PbBiAl2O5F (space group P42/m) / r2SCAN / average volume per atom: 13 Å^3/atom
TiV2Ru2 (space group I4/mmm) / r2SCAN / formation energy per atom: -0.5 eV/atom
IrPd2Sb3 (space group Pnma) / r2SCAN / average volume per atom: 20 Å^3/atom
Li2HfO3 (space group C2/c), O vacancy defect (Vac_O) / the study of a defect (r2SCAN, against HSE06's band edges) / mid-gap defect formation enthalpy ΔHf(V_O) under extreme oxygen-poor growth conditions: -1.00 eV
CuHg8Cd7O16 (space group C2/m) / HSE06 / formation energy per atom: -0.6 eV/atom
Pb26BeS27 (space group I4/mmm) / r2SCAN+rVV10 / density: 7.44 g cm⁻³ / energy above the convex hull of competing phases: 49 meV/atom / cohesive energy: 3.73 eV/atom
Fe4Co5Ge2 (space group P-4m2), elements: metals / r2SCAN / minimum site-exchange energy of two unlike atoms: 0.76 eV
Heusler Ni2MnSn(3 3 1) surface (space group Fm-3m) / r2SCAN / electron work function: 4.2 eV
TlBa22BiTh8S56 (space group Cm) / HSE06 / calculated Eg^SOC: 1.71 eV
Ti3PtC2 (space group P6_3/mmc) / r2SCAN / average volume per atom: 12 Å^3/atom
TlVO3 (space group P21/c) / r2SCAN / magnetization M: 0.0 Bohr magnetons per atom
Ti7O13(1 0 1) surface (space group C2/m) / r2SCAN / electron work function: 4.3 eV